DFT results

crystal; system; theory; remark; kinetic energy (KE) of the substrate atoms at a simulation time of 78.4 fs [eV]; kinetic energy (KE) of the substrate atoms at a simulation time of 98.9 fs [eV]; kinetic energy (KE) of the substrate atoms at a simulation time of 119.8 fs [eV]; kinetic energy (KE) of the substrate atoms at a simulation time of 140.8 fs [eV]; kinetic energy (KE) of the substrate atoms at a simulation time of 182.8 fs [eV]; kinetic energy (KE) of the substrate atoms at a simulation time of 203.8 fs [eV]
Si(100)-(2×1) surface with all dimers doubly occupied by Br (one per dimer atom); one impact of a neutral 5 eV Cl atom, 0° incidence (along the normal), aimed 0.1 Å from the top Si atom, passing an Br 2.1 Å above the top at 0.77 Å and an Si at the top at 0.10 Å, slab temperature 0 K, depths from the uppermost host atom, positive into the slab; r2SCAN molecular dynamics; one trajectory, not a mean; 3.05; 2.77; 2.47; 1.98; 0.89; 0.73